{"formula": "free-standing (001) slab of polar orthorhombic (Pca21) ZrO2 with 6 cation layers", "case": "polar axis c, bare, faces named by its polarization as cut", "xc": "r2SCAN+rVV10", "remark": "not checked against measurements; the film left that phase as it relaxed, and what it became depends on the search", "effective coordination number (ECoN) of cation layer 2 from the positive polar face": 6.3, "effective coordination number (ECoN) of cation layer 3 from the positive polar face": 6.5, "effective coordination number (ECoN) of cation layer 4 from the positive polar face": 6.5, "effective coordination number (ECoN) of cation layer 5 from the positive polar face": 6.3}